DFT results

We ran LAK on r2SCAN geometries on a Ga atom (bonded to 4 O; 3.19 Å from the defect) at an O vacancy holding one H (charge -1; as H on metal; the missing O was bonded to 2 In and 1 Ga; nearest metals In at 1.4 Å, In at 2.1 Å, Ga at 2.7 Å, Ga at 3.2 Å and Zn at 3.2 Å) in a-InGaZnO4 (low density, 5.53 g/cc) (remark: such values missed their lab check; a learned potential made the glass; it may ionize in a larger cell; metals trap two of the electrons, and in HSE06 such forms are almost never as stable as charge +1) and found that its ⁷¹Ga quadrupole coupling C_Q (eQV_zz/h) is -11.2 MHz.